Calculated properties

| compound | space group | method | optical reflectivity R at 450 nm [%] | optical reflectivity R at 550 nm [%] | optical reflectivity R at 633 nm [%] | optical reflectivity R at 650 nm [%] |
|---|---|---|---|---|---|---|
| Mg1 Sn4 | P21/c, No. 14 | DFT-r2SCAN | 65 | 69 | 67 | 67 |
| Co2 Ru1 Ta1 | P4/mmm, No. 123 | DFT-r2SCAN | 59 | 59 | 60 | 59 |